First-principles data

methylated amorphous SiO2 (a model of SiOCH), with 2.8 Si-CH3 and 1.4 OH per nm², reaction O-H* + SiH(NMe2)3 → O-Si(NMe2)3* + H2 (SiH(NMe2)3 = tris(dimethylamino)silane), 1.45 nm² cell, gas at 10 Pa; transition-state theory on r²SCAN+rVV10 (remark: this method missed its lab check on sticking probabilities; one patch of a glass that a learned potential made; the slab may have a lower form; with estimated vibrations); log10 of the prefactor of the reaction from the adsorbed state in s⁻¹ (250 °C) 11.3; log10 of the rate constant of the reaction from the adsorbed state in s⁻¹ (250 °C) -5.4
Ru (0001), bare, reaction Hf(OtBu)4 → Hf(OtBu)3* + OtBu* (Hf(OtBu)4 = tetrakis(tert-butoxo)hafnium) at a full inhibitor layer of bis(dimethylamino)dimethylsilane (bound by SiMe2(NMe2)2 → SiC6H17N2* + ½ H2; 1.9 per nm²), less one molecule per cell,, in-plane cell area 1.57 nm², pressure of the gas 10 Pa; transition-state theory on r²SCAN+rVV10 (remark: not checked against measurements; with estimated vibrations); log10 of the prefactor of the reaction from the adsorbed state in s⁻¹ (250 °C) 11.8; log10 of the rate constant of the reaction from the adsorbed state in s⁻¹ (250 °C) -14.7